compound; space group; case; functional; remark; result
orthorhombic barium ruthenate; Imma; -; SevenNet-0 (machine-learned potential); -; ΔHf -1.76 eV/atom
WSTe; -; neutral Va_Te in a sheet, cell size N_atoms = 48; HSE; -; "calculated largest energy gap near the Fermi level 1.402 eV; calculated energy separation between the highest filled and lowest empty states 1.402 eV"
monoclinic CuIn2Sn2; C2/c; -; vdW-DF3-opt2; doubtful: it includes the strain energy of another functional's geometry; ΔHf 0.01 eV/atom
V8Ni; I4/mmm; -; MEAM (force field); -; "elastic stiffness constant C44 68.12 GPa; ν_VRH 0.333; polycrystalline longitudinal sound velocity 6.278 km/s; transverse wave speed cT in a polycrystalline solid 3.139 km/s; θD from the mean sound velocity 442.7 K"